* an O vacancy near the interface of amorphous HfO2 on amorphous InGa3Zn2O8, 0.9 Å into the amorphous HfO2 from interface 2, at a site bonded to 2 Hf + 1 Zn: HISS (remark: one site in one model; one charge is only metastable; not converged with the cell's size; a lower structure may be missing; the same calculation in HSE06 missed its lab check) (+2/+1) charge transition level above the VBM of amorphous InGa3Zn2O8 4.48 eV, (+2/0) charge transition level above the VBM of amorphous InGa3Zn2O8 4.04 eV
* H_i point defect near the interface of a-Al2O3 on a-InGa3Zn2O8, z = 1.3 Å into a-InGa3Zn2O8 (z = 0 at interface 2), nearest bonded atoms 1 O at q = +1, 1 Ga and 1 In at q = -1: HISS (remark: one site in one model; one charge is only metastable; the glass itself may hold the carrier; not converged with the cell's size; its depth differs with its charge; the same calculation in HSE06 missed its lab check) (+1/-1) charge transition level above the VBM of amorphous InGa3Zn2O8 4.42 eV